According to B3LYP-D4/C-PCM, the second intermediate in the aqueous cleavage of the Ge-O bond of Ge(OH)3-OSi(OH)3 (a cluster model of SiGe's oxide) by H3PO4 (3 further explicit waters, etchant at 1 mol/L, associative path; at this point: adduct) has a length of the Ge–O bond to the leaving group of 2.144 Å.

According to B3LYP-D4/C-PCM, the GeO2 model cluster GeCl(OH)2-OGeH3 at the second transition state of its germanium–oxygen bond scission by HF in aqueous medium (3 further explicit waters, etchant at 1 mol/L, associative path; at this point: H transfer) has a length of the Ge–O bond to the leaving group of 1.837 Å and a magnitude of the imaginary frequency ν‡ of 411 1/cm.

At the B3LYP-D4/C-PCM level, the third intermediate in the aqueous cleavage of the Ge-O bond of Ge(OH)F2-OGe(OH)3 (a cluster model of GeO2) by F⁻ (3 further explicit waters, etchant at 1 mol/L, associative path; at this point: adduct) shows a length of the Ge–O bond to the leaving group of 2.121 Å.

At the B3LYP-D4/C-PCM level, the first transition state in the aqueous cleavage of the Ge-O bond of GeH3-OH by HF (3 further explicit waters, etchant at 1 mol/L, associative path; at this point: Ge-F forms and 2 H transfers) shows a length of the Ge–O bond to the leaving group of 1.938 Å, a magnitude of the imaginary frequency ν‡ of 181 1/cm, a r(Ge–F, forming) of 2.196 Å and a forming bond–leaving group bond angle of 172 deg.

At the B3LYP-D4/C-PCM level, the first intermediate in the aqueous cleavage of the Ge-O bond of GeH(GeH3)2-OH (a cluster model of germanium) by F⁻ (3 further explicit waters, etchant at 1 mol/L, associative path; at this point: adduct) shows a length of the Ge–O bond to the leaving group of 1.943 Å, a new Ge–F bond length of 2.270 Å and a bond angle between the newly attached and departing groups of 173 deg.

According to B3LYP-D4/C-PCM, the intermediate in the aqueous cleavage of the Ge-O bond of Ge(OH)3-OSiH3 (a cluster model of SiGe's oxide) by H2O2 (keeping its O-O bond) (3 further explicit waters, etchant at 1 mol/L, associative path; at this point: adduct) has a length of the Ge–O bond to the leaving group of 1.851 Å.

At the B3LYP-D4/C-PCM level, the second intermediate in the aqueous cleavage of the Ge-O bond of GeCl(OH)2-OGeH3 (a cluster model of GeO2) by water (3 further explicit waters, in pure water, associative path; at this point: adduct) shows a length of the Ge–O bond to the leaving group of 1.818 Å.

At the ωB97X-D3(BJ) level, gaseous Ge(OEt) (name: ethoxogermanium) shows a Ge–O separation of 1.773 Å.